First-principles data

DFT-r2SCAN predicts that Cu7AuIn (Imm2) (remark: doubtful: it includes the strain energy of another functional's geometry) has an enthalpy of formation of -0.01 eV/atom.
DFT-PBEsol predicts that Zr2HfTaC2N2 (C2/m, no. 12) has an enthalpy of formation of -1.35 eV/atom.
DFT-PBEsol gives ScRuNiSi2 (I-4m2, no. 119) an enthalpy of formation of -0.84 eV/atom.
PET-OMat-S (machine-learned potential) gives UPtGa (P-62m) an enthalpy of formation of -0.63 eV/atom.
LAK gives Ga3Al3N5Sb (P3m1, no. 156) (remark: doubtful: it includes the strain energy of another functional's geometry) an enthalpy of formation of -0.93 eV/atom.
r2SCAN+D3(BJ) predicts that an atomically thin sheet of InSbS (Cm, no. 8) (1 layer) has an enthalpy of formation of -0.29 eV/atom.
DFT-r2SCAN gives FeCo3Ni8 (P-31m, no. 162) an enthalpy of formation of -0.03 eV/atom.
DFT (LDA) gives TaWCr2 (P4/mmm, no. 123) (remark: doubtful: it includes the strain energy of another functional's geometry) an enthalpy of formation of 0.00 eV/atom.
DFT-r2SCAN predicts that Zr4PtGa (I422, no. 97) has an enthalpy of formation of -0.66 eV/atom.
optB88-vdW gives Zn2GeO4 (R-3) (remark: doubtful: it includes the strain energy of another functional's geometry) an enthalpy of formation of -1.75 eV/atom.
SevenNet-0+D3(BJ) (machine-learned potential) predicts that Ba4Sn3GeO12 (P1, no. 1) has an enthalpy of formation of -2.26 eV/atom.
DFT-r2SCAN predicts that Ti2CoIrGe2 (Pmc21) has an enthalpy of formation of -0.67 eV/atom.